| Crystal | Space group | System | Functional | Remark | Solution energy relative to the elemental solute [eV] |
|---|---|---|---|---|---|
| SrRu2P2 | I4/mmm | dilute Ga solute | r2SCAN meta-GGA | it replaces P; with a chemical potential of -2.35 eV for the replaced atom | -0.84 |
| Sr2RhO4 | I4/mmm | dilute In solute | r2SCAN meta-GGA | it replaces Rh; with a chemical potential of -1.28 eV for the replaced atom | -2.92 |
| TaPd | P4/nmm | dilute Ba solute | r2SCAN meta-GGA | it replaces Ta; with a chemical potential of -0.13 eV for the replaced atom | 3.89 |
| Zr3Se | Pnma | dilute F solute on Se's site | r2SCAN meta-GGA | with a chemical potential of -3.17 eV for the replaced atom | -3.27 |
| tetragonal Fe$_{2}$B | - | dilute C-on-B substitution | r2SCAN meta-GGA | with a chemical potential of -0.73 eV for the replaced atom | 1.16 |
| Pd16S7 | I-43m | dilute Al solute | r2SCAN meta-GGA | it replaces Pd; with a chemical potential of -0.08 eV for the replaced atom | -1.57 |
| D022 TiAl$_{3}$ | - | dilute Ge solute | r2SCAN meta-GGA | it replaces Al; with a chemical potential of -0.31 eV for the replaced atom | -0.35 |
| SrRuO3 | I4/mcm | dilute W solute | r2SCAN meta-GGA | it replaces Ru; with a chemical potential of -1.12 eV for the replaced atom | -5.65 |
| hexagonal Mn$_{3}$Ge | P6$_{3}$/mmc | dilute Ag solute | r2SCAN meta-GGA | it replaces Ge; with a chemical potential of -0.48 eV for the replaced atom | 0.72 |
| trigonal V$_{6}$C$_{5}$ | - | dilute Cu solute | r2SCAN meta-GGA | it replaces V; with a chemical potential of -1.21 eV for the replaced atom | 2.46 |
| IrSn$_{4}$ | P3$_{1}$21 | dilute Cu solute | r2SCAN meta-GGA | it replaces Sn; with a chemical potential of 0.0 eV for the replaced atom | 0.33 |
| La$_{10}$Si$_{8}$O$_{3}$ | P6/mmm | dilute Al solute | r2SCAN meta-GGA | it replaces Si; with a chemical potential of -1.13 eV for the replaced atom | -0.48 |